First-principles data

At the HSEsol level, an ultrathin sheet of aluminum oxychloride (lattice parameters set to VOCl values) shows an electron affinity (EA) of 2.39 eV.